formula  symmetry  case  functional  result
Bi6O8S  R-3  -  OFR2  computed smallest valence-to-conduction band gap at the same k-point 2.105 eV
BaSeF6  C2  on the lattice of BaSF6  HSE06  computed smallest valence-to-conduction band gap at the same k-point 6.264 eV; median optical excitation energy 11.61 eV